Computed values

Calculations on PtSnSe4 [C2/m] with r²SCAN+rVV10 yield an occupied Se 4p band centre relative to the VBM of -3.06 eV.
Calculations on TaMg2N3 [#12] with r²SCAN yield a me* (DOS) of 0.50 m0, a CB effective density of states at 300 K of 9e+18 cm^-3, an energy difference between the first and second conduction bands of 1.25 eV, a hole effective mass mh* of 0.80 m0, a valence band DOS mass of 1.3 m0 and a valence-band effective DOS at 300 K of 3.5e+19 cm^-3.
Calculations on Cu2Pd9Te [#123] with r²SCAN yield a net magnetization of 0.044 T and a P(EF) of -5 %.
With r²SCAN+U, we obtain for RhCu3Rb2F12 [#166] a Rh local moment of -0.58 μ_B.
Calculations on CuC10N2H6Br6 [#2] with r²SCAN+rVV10 yield a hole effective mass mh* at 18° to the [11−1] axis of 19 m0, a hole effective mass mh* at 16° to the [101] axis of 25 m0 and a hole mass 22° off the (010) normal of 40 m0.
With r²SCAN, we obtain for GaAu6Sr2 [#225] a real part ε1 of the complex permittivity for 633 nm light of -6.8 and an imaginary part of the relative permittivity at 633 nm of 20.
Calculations on GaIn3La4 [#123] with r²SCAN yield a Fermi-level DOS projected onto La 5d orbitals (per eV per La atom) of 0.52, a Fermi-level DOS projected onto La 4f orbitals (per eV per La atom) of 0.057, a Fermi-level DOS projected onto In 5s orbitals (per eV per In atom) of 0.033, a Fermi-level DOS projected onto In 5p orbitals (per eV per In atom) of 0.19, a Fermi-level DOS projected onto Ga 4s orbitals (per eV per Ga atom) of 0.035 and a Fermi-level DOS projected onto Ga 4p orbitals (per eV per Ga atom) of 0.21.
With r²SCAN+U, we obtain for NbCrRa2O6 [#225] an absolute value of the spin moment μS at the Cr site (SOC included) of 2.47 μ_B.